First-principles data

zincblende MgS, carriers: both / PBEsol, with HSE06's band energies / ambipolar mobility: 16.2 cm²/(V s)